Compound; Symmetry; System; Theory; Remark; Result
As4Si11; P-3m1; (10-11)-oriented surface; r²SCAN; -; surface energy γ 1.21 J m-2
O6Pt2V; C2/m; -; r2SCAN+U; -; E_form -1.28 eV/atom
HfSe2S; P21/m; -; vdW-DF-cx; -; average volume per atom 21.6 Å³ per atom
Mg3VO4; Cmmm; temperature: 300, grain: 20; r2SCAN+U; without scattering by spins; "r2SCAN+U Boltzmann-transport lattice thermal conductivity κl along the highest-κ direction at 300 K 34.78 W/mK; average κL at 300 K without isotope scattering (r2SCAN+U, phonon BTE) 32.85 W/mK; κph,a (300 K, r2SCAN+U BTE) 27.56 W/mK; b-axis κL at 300 K from the phonon BTE with r2SCAN+U 30.75 W/mK; r²SCAN+U Boltzmann transport lattice thermal conductivity κ_lat along [001] at 300 K 34.78 W/mK"